Simulation summary

At the r2SCAN with HSE06 band edges level, vanadium replacing Si in Ba3SiO5 [I4/mcm, no. 140] (in the growth environment that most promotes this defect) shows a formation energy at the VBM for charge state +2 of -2.43 eV, a formation energy at the VBM for charge state +1 of -2.82 eV, a formation energy at the VBM for charge state 0 of 0.13 eV, a formation energy at the VBM for charge state -1 of 3.86 eV, a formation energy at the VBM for charge state -2 of 8.44 eV and a formation energy at the VBM for charge state -3 of 13.54 eV. According to r2SCAN with HSE06 band edges, Sb replacing Sn (Sb_Sn) in SnGeO4 [I4_1md, no. 109] (in the growth environment that most promotes this defect) (remark: further charges may be stable) has a formation energy at the VBM for charge state 0 of 0.32 eV. According to r2SCAN with HSE06 band edges, a Sr self-interstitial (Sr_i) in Ba5SrO6 [C2/m, no. 12] (in the growth environment that most promotes this defect) (remark: further charges may be stable) has a formation energy at the VBM for charge state +2 of -2.43 eV and a formation energy at the VBM for charge state +1 of 1.04 eV. At the r2SCAN with HSE06 band edges level, Gd on Sn's site in rutile SnO2 [P42/mnm] (in the growth that favours it most) (remark: further charges may be stable) shows a formation energy at the VBM for charge state +1 of 3.42 eV, a formation energy at the VBM for charge state 0 of 3.25 eV and a formation energy at the VBM for charge state -1 of 4.13 eV. According to r2SCAN with HSE06 band edges, Co replacing Ga (Co_Ga) in Sr5Ga6O14 [P2_1/c, no. 14] (Wyckoff site 4e at 0.1, 0.73, 0.74, growth conditions giving the lowest defect formation energy) has a formation energy at the VBM for charge state 0 of 0.53 eV. According to r2SCAN with HSE06 band edges, Cr replacing Hf (Cr_Hf) in CaBi2HfO6 [R3, no. 146] (in the growth environment that most promotes this defect) (remark: further charges may be stable) has a formation energy at the VBM for charge state -4 of 12.59 eV. According to r2SCAN with HSE06 band edges, P on S's site in antifluorite Na2S [Fm-3m] (in the growth that favours it most) has a formation energy at the VBM for charge state +3 of 0.19 eV. At the r2SCAN with HSE06 band edges level, F on O's site in Ba3(BO3)P [P63/mmc] (in the growth that favours it most) shows a formation energy at the VBM for charge state +1 of 0.26 eV.